Calculated properties

HSE run on cubic CePt4In [F-43m], (001) biaxial strain, ε = -1% finished: energy difference ΔE with respect to the unstrained lattice = 2.923 meV atom⁻¹, average in-plane stress (tensile positive) = -2.603 GPa
EAM (force field) run on tetragonal Fe3Al [I4/mmm], (001) biaxial strain, ε = -3% finished: energy difference ΔE with respect to the unstrained lattice = 15.21 meV atom⁻¹, average in-plane stress (tensile positive) = -6.344 GPa
MACE-MPA-0+D3(BJ) (machine-learned potential) run on triclinic Sb4Ta2O11 [P-1], (001) biaxial strain, ε_∥ = +3%, ε_⊥ = 0 finished: energy difference ΔE with respect to the unstrained lattice = 13.75 meV atom⁻¹, average in-plane stress (tensile positive) = 4.249 GPa
GGA-PBEsol run on monoclinic SnSi4Ge4C [Cm], (100) biaxial strain, ε = +1.5% finished: energy difference ΔE with respect to the unstrained lattice = 4.813 meV atom⁻¹, average in-plane stress (tensile positive) = 2.564 GPa
GGA-PBEsol run on tetragonal CaCuZn2Se4 [I-42m], uniaxial strain ε = -1.2% along [110] finished: energy difference ΔE with respect to the unstrained lattice = 0.124 meV atom⁻¹, uniaxial normal stress (compression negative) = -0.199 GPa
SevenNet-l3i5 (machine-learned potential) run on rhombohedral CaSnC2O6 [R-3], (0001) biaxial strain, ε = -1.5% finished: energy difference ΔE with respect to the unstrained lattice = 1.845 meV atom⁻¹, average in-plane stress (tensile positive) = -1.440 GPa
MACE-MPA-0 (machine-learned potential) run on Cu2CdSnTe4 [I-42m], +2.4% biaxial strain in the (110) plane, other dimensions held finished: energy difference ΔE with respect to the unstrained lattice = 10.21 meV atom⁻¹, average in-plane stress (tensile positive) = 2.067 GPa
rigid-ion Morse (force field) run on inverse spinel Mg2TiO4 [Imma], (001) biaxial strain, ε = +3% finished: energy difference ΔE with respect to the unstrained lattice = 11.12 meV atom⁻¹, average in-plane stress (tensile positive) = 5.218 GPa
mBEEF run on tetragonal Mg5PdIn2 [I4/mmm], (001) biaxial strain, ε = -1% finished: energy difference ΔE with respect to the unstrained lattice = 1.321 meV atom⁻¹, average in-plane stress (tensile positive) = -0.954 GPa
GFN1-xTB (tight binding) run on rhombohedral Ga2Al2BAs5 [R3m], uniaxial strain ε = -3.6% along [0001] finished: energy difference ΔE with respect to the unstrained lattice = 10.43 meV atom⁻¹, uniaxial normal stress (compression negative) = -4.388 GPa
GFN1-xTB (tight binding) run on tetragonal ZrSeS [P-4m2], uniaxial strain ε = +0.5% along [100] finished: energy difference ΔE with respect to the unstrained lattice = 0.056 meV atom⁻¹, uniaxial normal stress (compression negative) = 0.169 GPa
PET-OMAD-S (machine-learned potential) run on orthorhombic ScGe2 [Cmcm], (001) biaxial strain, ε = -1.6% finished: energy difference ΔE with respect to the unstrained lattice = 4.086 meV atom⁻¹, average in-plane stress (tensile positive) = -2.392 GPa
GGA-PBEsol run on tetragonal Ba4Mg4AlGa3 [I4mm], uniaxial strain ε = +1.5% along [110] finished: energy difference ΔE with respect to the unstrained lattice = 0.730 meV atom⁻¹, uniaxial normal stress (compression negative) = 0.678 GPa
MACE-MPA-0 (machine-learned potential) run on anhydrous copper nitroprusside (FeCuC5N6O), (110) biaxial strain, ε_∥ = +1.6%, ε_⊥ = 0 finished: energy difference ΔE with respect to the unstrained lattice = 2.109 meV atom⁻¹, average in-plane stress (tensile positive) = 0.992 GPa
EAM (force field) run on Heusler TaCo2Al, (110) biaxial strain, ε = +1% finished: energy difference ΔE with respect to the unstrained lattice = 1.473 meV atom⁻¹, average in-plane stress (tensile positive) = 1.659 GPa
PET-OMat-S (machine-learned potential) run on trigonal SrLaPt2P2 [P-3m1], (0001) biaxial strain, ε = -1% finished: energy difference ΔE with respect to the unstrained lattice = 3.215 meV atom⁻¹, average in-plane stress (tensile positive) = -2.451 GPa
PET-OMAD-S+D3(BJ) (machine-learned potential) run on Cs4K2SbP [P-6m2], +2% uniaxial strain along [0001], other dimensions held finished: energy difference ΔE with respect to the unstrained lattice = 1.474 meV atom⁻¹, uniaxial normal stress (compression negative) = 0.558 GPa
MACE-MPA-0 (machine-learned potential) run on MgZn2O3 [P-3m1], +1.6% biaxial strain in the (0001) plane, other dimensions held finished: energy difference ΔE with respect to the unstrained lattice = 6.274 meV atom⁻¹, average in-plane stress (tensile positive) = 6.019 GPa
PET-OMAD-S (machine-learned potential) run on monoclinic Ta2Se3 [P21/m], (100) biaxial strain, ε = -0.75% finished: energy difference ΔE with respect to the unstrained lattice = 1.097 meV atom⁻¹, average in-plane stress (tensile positive) = -1.244 GPa
MACE-MPA-0+D3(BJ) (machine-learned potential) run on monoclinic SnGeSSe3 [P21/m], (100) biaxial strain, ε = +1.5% finished: energy difference ΔE with respect to the unstrained lattice = 4.090 meV atom⁻¹, average in-plane stress (tensile positive) = 1.825 GPa
PET-OMat-S+D3(BJ) (machine-learned potential) run on triclinic C8H9NSe [P-1], (001) biaxial strain, ε = +1.5% finished: energy difference ΔE with respect to the unstrained lattice = 0.111 meV atom⁻¹, average in-plane stress (tensile positive) = 0.114 GPa
PET-OMat-S (machine-learned potential) run on monoclinic Sc3CoRh2Pt6 [C2/m], (001) biaxial strain, ε = -1.2% finished: energy difference ΔE with respect to the unstrained lattice = 5.432 meV atom⁻¹, average in-plane stress (tensile positive) = -4.815 GPa
SevenNet-0 (machine-learned potential) run on CrSn2 [P6222], -1.5% biaxial strain in the (0001) plane finished: energy difference ΔE with respect to the unstrained lattice = 2.233 meV atom⁻¹, average in-plane stress (tensile positive) = -1.122 GPa
MACE-MPA-0 (machine-learned potential) run on Heusler Co2MnGa [Fm-3m], uniaxial strain ε = -1.6% along [110] finished: energy difference ΔE with respect to the unstrained lattice = 2.269 meV atom⁻¹, uniaxial normal stress (compression negative) = -3.762 GPa
LDA run on cubic BaSrAgBi [F-43m], (111) biaxial strain, ε = +2% finished: energy difference ΔE with respect to the unstrained lattice = 5.141 meV atom⁻¹, average in-plane stress (tensile positive) = 1.304 GPa
CHGNet 0.3.0 (machine-learned potential) run on monoclinic Ag2Cu2AlInGa2Se4Te4 [C2], (100) biaxial strain, ε = +1% finished: energy difference ΔE with respect to the unstrained lattice = 0.403 meV atom⁻¹, average in-plane stress (tensile positive) = 0.261 GPa
PET-OMAD-S+D3(BJ) (machine-learned potential) run on wolframite-type MgWO4 [P2/c], +1.5% strain along the [100] axis, no transverse cell relaxation finished: energy difference ΔE with respect to the unstrained lattice = 1.637 meV atom⁻¹, uniaxial normal stress (compression negative) = 3.209 GPa
GGA-PBEsol run on stannite Cu2HgSnSe4 [I-42m], +2% biaxial strain in the (001) plane, other dimensions held finished: energy difference ΔE with respect to the unstrained lattice = 7.382 meV atom⁻¹, average in-plane stress (tensile positive) = 2.440 GPa
PET-MAD-S 1.6 (machine-learned potential) run on BaSrAl4S8 [C222], +2% biaxial strain in the (100) plane, other dimensions held finished: energy difference ΔE with respect to the unstrained lattice = 4.766 meV atom⁻¹, average in-plane stress (tensile positive) = 1.471 GPa
MACE-MPA-0 (machine-learned potential) run on orthorhombic MnCoSi [Pnma], uniaxial strain ε = +1% along [010] finished: energy difference ΔE with respect to the unstrained lattice = 0.430 meV atom⁻¹, uniaxial normal stress (compression negative) = 1.167 GPa
r²SCAN run on orthorhombic CdHg4SeTe4 [Imm2], (001) biaxial strain, ε = -3% finished: energy difference ΔE with respect to the unstrained lattice = 7.763 meV atom⁻¹, average in-plane stress (tensile positive) = -1.245 GPa
PET-OMat-S (machine-learned potential) run on monoclinic Sr2MnO3 [C2/c], (001) biaxial strain, ε = -2% (remark: not the ground state) finished: energy difference ΔE with respect to the unstrained lattice = 5.065 meV atom⁻¹, average in-plane stress (tensile positive) = -2.494 GPa